{"compound": "rhombohedral Cd5Te4S", "space_group": "R3m, #160", "method": "the study of doping limits (r²SCAN+rVV10, against HSE06's band edges)", "n-type doping limit below the conduction band minimum [eV]": -0.58, "p-type pinning level E_pin − E_VBM [eV]": -0.24}
{"compound": "hexagonal Laves phase Ru2Y", "method": "DFT-r2SCAN", "heat of formation [eV per atom]": -0.3}
{"compound": "triclinic WLiO3", "space_group": "P-1, #2", "method": "DFT-HSE06", "calculated minimum direct energy gap [eV]": 2.27, "calculated band gap including spin-orbit coupling [eV]": 2.21}
{"compound": "hexagonal SrNaP", "space_group": "P-62m, #189", "method": "r²SCAN+rVV10", "heat of formation [eV per atom]": -1.0}
{"compound": "trigonal AgCuPd4", "space_group": "P-3m1, #164", "method": "r²SCAN-L", "calculated band gap [eV]": 0.0}
{"compound": "CaSiTeO6", "space_group": "P6322", "method": "r²SCAN+U, scaled to measurement", "Mn²⁺ luminescence energy from r2SCAN+U [eV]": 2.71}
{"compound": "orthorhombic TiLa2O5 (210) surface", "space_group": "Pnma, #62", "system": "slab: large", "method": "the study of adsorption in HSE06 (starting from r²SCAN's structures)", "adsorption energy E_ads of OH calculated with the HSE06 hybrid functional [eV]": 1.81}
{"compound": "rhombohedral CaBaTe2", "space_group": "R-3m, #166", "method": "DFT-HSE06", "calculated minimum direct energy gap [eV]": 2.81, "calculated band gap including spin-orbit coupling [eV]": 1.83}